Simulation summary

Compound & Case & Functional & Remark & Quadrupole coupling C_Q of ⁷¹Ga [MHz] & Field-gradient asymmetry η \\
\hline
low-density amorphous structure of InGaZnO4 at 5.24 grams per cubic centimetre & Ga atom (bonded to 4 O; 3.58 Å from the defect) at interstitial H (charge -1; as a hydroxyl; nearest metals Zn at 2.7 Å, In at 2.7 Å, Ga at 3.0 Å, Ga at 3.1 Å and In at 3.2 Å) & DFT (r2SCAN) & such values missed their lab check; a learned potential made the glass; metals trap two of the electrons, and in HSE06 such forms are almost never as stable as charge +1; includes a lasting rearrangement of the glass; the sign means little, as η is near 1 & -17.9 & 0.91 \\